HSE06 run on Si on C's site near the interface of SiO2 on 4H-SiC(1-100), 0.2 Å into the amorphous SiO2 from interface 1, at a site bonded to 1 O + 3 Si (remark: one site in one model; one charge is only metastable; this method missed its lab check) finished: vertical charge transition level (charge -1 to 0) above the valence-band maximum of 4H-SiC = 2.88 eV, lattice relaxation energy following the vertical -1 → 0 transition = 0.76 eV, total mass-weighted displacement, 0/-1 = 2.7 amu^½ Å
HSE06 run on unsaturated bond on a C atom bonded to three Si atoms, close to the interface of Al2O3 on 4H-SiC(0001), 1.0 Å deep in 4H-SiC, interface 2, C-face (000-1) 4H-SiC/Al2O3 (remark: one site in one model; this method failed its lab check) finished: vertical charge transition level (charge 0 to -1) above the valence-band maximum of 4H-SiC = 2.06 eV, lattice relaxation energy following the vertical 0 → -1 transition = 0.66 eV, vertical charge transition level (charge -1 to 0) above the valence-band maximum of 4H-SiC = 0.73 eV, lattice relaxation energy following the vertical -1 → 0 transition = 0.66 eV, total mass-weighted displacement, 0/-1 = 1.5 amu^½ Å